Simulation summary

Compound	System	Method	Remark	Ionization potential (IP) [eV]
MgAl2S4	sheet	PBE+D3	-	5.37
CdBr2	sheet	DFT-HSE06	-	8.15
Mo2S3Se	sheet, -1% biaxial strain in its plane	HSE06@PBE	doubtful	5.62
PbZnSe2	sheet, +1.5% biaxial strain in its plane	PBE0@PBE	doubtful	6.87
AsSbSTe2	sheet, +3% biaxial strain in its plane	HSE06@PBE	doubtful	6.13
ordered W0.5Mo0.5S2	sheet	DFT-r2SCAN	-	6.03
Bi2Sb4Se6Te3	sheet, +1.2% biaxial strain in its plane	HSE06@PBE	-	5.90
SnPtS2Se2	sheet, +2% uniaxial strain in its plane, at right angles to a shortest lattice vector, other dimensions held	PBE0@PBE	doubtful	6.37
BiI3	sheet	DFT-HSE06	-	7.22
PbCl2	sheet	HSE03	-	7.82
SnSe2	sheet	DFT-PBE	-	6.12
WSeTe	sheet	DFT-HSE06	doubtful	5.65
InI	sheet	revPBE	-	4.97
TlI	sheet, +3% biaxial strain in its plane	DFT-r2SCAN	-	5.72
ordered Hf0.5Ti0.5Se2	sheet	DFT-r2SCAN	-	5.38
BiSbTe3	sheet, +3% biaxial strain in its plane	PBE+D3(BJ)	-	5.26
WMo2Re2S10	sheet, +2.4% biaxial strain in its plane	AM05	-	4.83
CdTiCl6	sheet, +1.6% biaxial strain in its plane	DFT-PBEsol	-	7.80
SnSSe	sheet	DFT-r2SCAN	doubtful	6.58
InSe	sheet, -0.5% biaxial strain in its plane	DFT-HSE06	-	6.48
BiSbI6	sheet	DFT-r2SCAN	-	6.38
SnS	sheet	DFT-PBE	-	4.63
InS	sheet	RPBE	-	5.60
HfSSe	sheet	DFT-PBEsol	-	5.70